binary-encounter-Bethe (BEB) theory on G0W0 levels//ωB97X-D3(BJ) predicts that gaseous InCl3(AsH3) (name: (arsine)trichloroindium) (remark: not checked against measurements) has an electron energy at the peak of the ionization cross section of 68 eV.

binary-encounter-Bethe (BEB) theory on G0W0 levels//ωB97X-D3(BJ) predicts that gaseous [InCl3]2 (name: indium trichloride dimer) (remark: not checked against measurements) has an electron energy at the peak of the ionization cross section of 74 eV.

binary-encounter-Bethe (BEB) theory on G0W0 levels//ωB97X-D3(BJ) predicts that gaseous AlMe2(CH2tBu) (name: dimethyl(neopentyl)aluminium) (remark: not checked against measurements) has an electron energy at the peak of the ionization cross section of 69 eV.

binary-encounter-Bethe (BEB) theory on G0W0 levels//ωB97X-D3(BJ) predicts that gaseous GeMe(OH)3 (name: trihydroxy(methyl)germane) (remark: not checked against measurements) has an electron energy at the peak of the ionization cross section of 84 eV.

binary-encounter-Bethe (BEB) theory on G0W0 levels//ωB97X-D3(BJ) gives gaseous GeF4(OMe2) (name: (dimethyl ether)tetrafluorogermanium) (remark: not checked against measurements) an electron energy at the peak of the ionization cross section of 100 eV.

binary-encounter-Bethe (BEB) theory on G0W0 levels//ωB97X-D3(BJ) predicts that gaseous PO(OMe)2 (name: dimethoxooxophosphorus) (remark: not checked against measurements) has an electron energy at the peak of the ionization cross section of 84 eV.

binary-encounter-Bethe (BEB) theory on G0W0 levels//ωB97X-D3(BJ) predicts that gaseous BCl3(OMe2) (name: trichloro(dimethyl ether)boron) (remark: not checked against measurements) has an electron energy at the peak of the ionization cross section of 72 eV.

binary-encounter-Bethe (BEB) theory on G0W0 levels//ωB97X-D3(BJ) gives gaseous Ge(NMe2) (name: (dimethylamido)germanium) (remark: not checked against measurements) an electron energy at the peak of the ionization cross section of 64 eV.

binary-encounter-Bethe (BEB) theory on G0W0 levels//ωB97X-D3(BJ) gives gaseous Al(iBu) (name: isobutylaluminium) (remark: not checked against measurements) an electron energy at the peak of the ionization cross section of 64 eV.

binary-encounter-Bethe (BEB) theory on G0W0 levels//ωB97X-D3(BJ) gives gaseous EtNH2 (name: ethylamine) (remark: not checked against measurements) an electron energy at the peak of the ionization cross section of 76 eV.

binary-encounter-Bethe (BEB) theory on G0W0 levels//ωB97X-D3(BJ) gives gaseous SeEtCl (name: chloro(ethyl)selenium) (remark: not checked against measurements) an electron energy at the peak of the ionization cross section of 66 eV.

binary-encounter-Bethe (BEB) theory on G0W0 levels//ωB97X-D3(BJ) gives gaseous SbMe2(NCO) (name: (isocyanato)dimethylantimony) (remark: not checked against measurements) an electron energy at the peak of the ionization cross section of 74 eV.

binary-encounter-Bethe (BEB) theory on G0W0 levels//ωB97X-D3(BJ) gives gaseous SiMe3(NMe2) (name: (dimethylamino)trimethylsilane (DMATMS)) (remark: not checked against measurements) an electron energy at the peak of the ionization cross section of 70 eV.

binary-encounter-Bethe (BEB) theory on G0W0 levels//ωB97X-D3(BJ) gives gaseous SiH2(SiMe3) (name: dihydrido(trimethylsilyl)silicon) (remark: not checked against measurements) an electron energy at the peak of the ionization cross section of 63 eV.

binary-encounter-Bethe (BEB) theory on G0W0 levels//ωB97X-D3(BJ) gives gaseous SbH2(iPr) (name: dihydrido(isopropyl)antimony) (remark: not checked against measurements) an electron energy at the peak of the ionization cross section of 64 eV.